DFT results

Ag2CdPdCl6 [P1] | r2SCAN+rVV10 | electron band mass: 1.60 m₀
C20H15AuN2Sn [C2/c, No. 15] | r2SCAN+rVV10 | electron band mass: 5.50 m₀
RbMgAsCl6 [P312, No. 149] | r2SCAN+rVV10 | electron band mass: 1.90 m₀
Cd3PI2Br [Pm] | r2SCAN+rVV10 | electron band mass: 0.23 m₀
C24H16Br4Cu2FeN8 [P-1, No. 2] | r2SCAN+rVV10 | electron band mass: 6.50 m₀
C4H6AgN3O5 [Pnma, No. 62] | r2SCAN+rVV10 | electron band mass: 4.40 m₀
WMo2Te4Se2 [P3m1, No. 156] | r2SCAN+rVV10 | electron band mass: 0.69 m₀
BaTeSe3 [Pnma, No. 62] | r2SCAN+rVV10 | electron band mass: 0.84 m₀
TiCl3 [P31, No. 144] | r2SCAN+U+rVV10 | electron band mass: 14.00 m₀
RbAl(SeO4)2 [P-3] | r²SCAN | electron band mass: 0.65 m₀
C5H5NIBr [P-1, No. 2] | r2SCAN+rVV10 | electron band mass: 3.20 m₀
Fe2Se3S [Pm] | r²SCAN | electron band mass: 2.00 m₀
CeMgSbN [P4/nmm, No. 129] | r²SCAN | electron band mass: 9.90 m₀
NaYPuBr6 [P-31c, No. 163] | r2SCAN+rVV10 | electron band mass: 1.20 m₀
C13H4O2S5 [P-1] | r2SCAN+rVV10 | electron band mass: 4.70 m₀
ZnSO4 [I-4, No. 82] | r²SCAN | electron band mass: 0.58 m₀